First-principles data

Compound & System & Functional & Remark & C_Q (e²qQ/h) of ¹⁷O [MHz] & EFG asymmetry parameter η \\
\hline
low-density amorphous InGaZnO₄ (4.75 g/cm³) & O atom (of a hydroxyl; neighbours Ga at 1.92 Å (which has 4 O), Ga at 1.96 Å (4 O); H at 0.967 Å; 0.97 Å from the defect) at an O vacancy holding two H (charge +2; as one H on metal and a hydroxyl; the missing O was bonded to 2 In and 1 Ga; nearest metals Ga at 1.7 Å, In at 2.0 Å, In at 2.4 Å, Ga at 3.3 Å and Zn at 3.8 Å) & LAK on r²SCAN geometries & such values missed their lab check; a learned potential made the glass & 7.86 & 0.76 \\